At the r2SCAN+rVV10 with HSE06 band edges level, a Sc5Si3 (10-10) contact on GdScO3 (001) (remark: this method failed a lab check: a barrier's change between two metals on one substrate; 4f levels left out) shows an n-type SBH of 2.27 eV and a p-type SBH of 4.01 eV. According to r2SCAN+rVV10 with HSE06 band edges, Cmcm ScSi(010) on Fm-3m CaF2(110) (remark: this method failed a lab check: a barrier's change between two metals on one substrate) has an n-type SBH of 1.49 eV and a p-type SBH of 8.00 eV. According to HSE06 with spin–orbit coupling, the InAs/AlAsSb (75% Sb) heterojunction (substrate: AlAs0.25Sb0.75(001)) has a conduction-band offset (second layer minus the first layer) of 1.23 eV, a valence-band offset (first layer minus the second layer) of -0.0981 eV, a calculated band gap E_g of the first layer of 0.307 eV and a calculated band gap E_g of the second layer of 1.44 eV. At the r2SCAN+rVV10 with HSE06 band edges level, PtTeS on PtTeSe (remark: this method failed a lab check: barrier for holes) shows a valence-band offset (bottom layer minus the top layer) of 0.669 eV. At the DFT (r2SCAN) level, LiGeTe2 in P-1, no. 2 shows a bulk modulus K of 19 GPa. At the DFT (r2SCAN) level, Ti3TaC4 in Pm-3m shows a net spin moment of 0.00 μB per atom. At the r2SCAN+rVV10 level, P63/mmc Ta4AlC3(0001) on F-43m ZnTe(110) (remark: this method failed a lab check: work of separation) shows a work of separation of 1.95 J m⁻². According to r2SCAN+rVV10 with HSE06 band edges, P63/mmc BN(0001) on I4/mmm Ba4As2O(001) has a valence-band offset (film minus the substrate) of -3.46 eV and a conduction-band offset (film minus the substrate) of 0.927 eV. According to r2SCAN+rVV10, a Ta2Se (001)/Au (100) stack has a work of separation of 0.961 J m⁻², a shortest film–substrate distance of 2.70 Å and a contact potential difference Φ(film) − Φ(substrate) of -1.45 eV. At the r2SCAN+rVV10 with HSE06 band edges level, Fm-3m Ag(110) on Pm-3m CsAu(110) (remark: this method failed a lab check: a barrier's change between two metals on one substrate) shows an n-type SBH of 0.225 eV and a p-type SBH of 0.845 eV. According to r2SCAN+rVV10, a RuO2 (110)/Rb2PtS2 (011) stack (remark: this method failed a lab check: work of separation) has a work of separation of 0.819 J m⁻². According to DFT (r2SCAN), FeSr on an a-Al2O3 substrate (remark: a learned potential made the glass) has a Φ_m,vac (separated metal slab) of 2.57 eV and a work of adhesion W_ad for rigid separation of 2.02 J m⁻². According to r2SCAN+rVV10, a cubic CdS (110)/Cu2O (110) stack has a shortest film–substrate distance of 2.14 Å. At the r2SCAN+rVV10 level, a Li (100)/InTe (100) stack shows a work of separation of 1.24 J m⁻², a shortest film–substrate distance of 2.70 Å and a contact potential difference Φ(film) − Φ(substrate) of -1.40 eV. At the r2SCAN+rVV10 level, a Cu2WS4 (001)/ZnSe (110) stack, fit 2 shows a work of separation of 0.260 J m⁻², a shortest film–substrate distance of 2.90 Å and an interface dipole potential step ΔV of -0.323 eV. At the r2SCAN+rVV10 with HSE06 band edges level, P213 CoSi(111) on R-3m GaGeTe(0001) (remark: this method failed a lab check: a barrier's change between two metals on one substrate) shows an n-type SBH of 0.313 eV and a p-type SBH of 0.491 eV. At the r2SCAN+rVV10 with HSE06 band edges level, TeO2 (101) covered by rhombohedral Ga2O3 (0001) shows a valence-band offset (film minus the substrate) of 0.179 eV and a conduction-band offset (film minus the substrate) of 0.688 eV. At the r2SCAN+rVV10 with HSE06 band edges level, BaF2 (110) covered by BaZrO3 (110) shows a valence-band offset (film minus the substrate) of 1.66 eV and a conduction-band offset (film minus the substrate) of -2.49 eV. At the r2SCAN+rVV10 level, a NiO (100)/CuFeO2 (01-12) stack shows a work of separation of 1.86 J m⁻², a shortest film–substrate distance of 1.94 Å and an interface dipole potential step ΔV of -0.759 eV. At the HSE06 with spin–orbit coupling level, the Ge/SiGe (81.25% Ge) heterojunction (substrate: Si0.25Ge0.75(001)) shows a conduction-band offset (second layer minus the first layer) of 0.0348 eV, a valence-band offset (first layer minus the second layer) of 0.194 eV, a calculated band gap E_g of the first layer of 0.704 eV and a calculated band gap E_g of the second layer of 0.932 eV. According to r2SCAN+rVV10 with HSE06 band edges, P-3m1 ZrTe2(0001) on Fm-3m LiBr(100) (remark: this method failed a lab check: a barrier's change between two metals on one substrate) has an n-type SBH of 3.82 eV and a p-type SBH of 2.31 eV. According to DFT (r2SCAN), Mo3Ir on an a-ZrO2 substrate (remark: a learned potential made the glass; this method failed a lab check: effective work function on HfO₂) has an effective metal work function of 4.04 eV. According to r2SCAN+rVV10 with HSE06 band edges, RbHoO2 (10-14) covered by hexagonal CdSe (11-20) (remark: 4f levels left out) has a valence-band offset (film minus the substrate) of 0.346 eV and a conduction-band offset (film minus the substrate) of -3.26 eV. According to HSE06 with spin–orbit coupling, Al0.125Ga0.875N/Al0.375Ga0.625N on GaN(10−10) (remark: this method failed a lab check: barrier for holes) has a valence-band offset (first layer minus the second layer) of 0.159 eV. According to HSE06 with spin–orbit coupling, the AlGaN (43.75% Al)/AlGaN (56.25% Al) heterojunction (substrate: GaN(0001)) has a conduction-band offset (second layer minus the first layer) of 0.166 eV, a calculated band gap E_g of the first layer of 4.00 eV and a calculated band gap E_g of the second layer of 4.22 eV. According to DFT (r2SCAN), a (100)-oriented Zn2Mg5Ca surface in Immm, no. 71 has a work function of 3.27 eV. At the DFT (r2SCAN) level, the (310) surface of MnCo2Ga8 in Cmmm shows a work function of 4.45 eV. At the r2SCAN+rVV10 level, an Au (111)/Tb2O2Te (103) stack shows a shortest film–substrate distance of 2.38 Å and an interface dipole potential step ΔV of 1.47 eV. At the r2SCAN+rVV10 level, the La2GeI2 homobilayer (parent space group 166) (remark: this method failed a lab check: normal stiffness) shows a layer-breathing force constant per unit area (K_z) of 30.0 GPa/nm. According to r2SCAN+rVV10 with HSE06 band edges, a Cu2SnTe3 (010) contact on Ca4Bi2O (001) (remark: this method failed a lab check: a barrier's change between two metals on one substrate) has an n-type SBH of 1.00 eV and a p-type SBH of -0.0768 eV. At the r2SCAN+rVV10 level, I41/amd Sn(110) on Pnma BaH2(100) shows a shortest film–substrate distance of 1.85 Å and an interface dipole potential step ΔV of 0.787 eV. According to r2SCAN+rVV10 with HSE06 band edges, WSe2 (0001) covered by Ca3VN3 (010) has a valence-band offset (film minus the substrate) of 0.491 eV and a conduction-band offset (film minus the substrate) of 0.983 eV.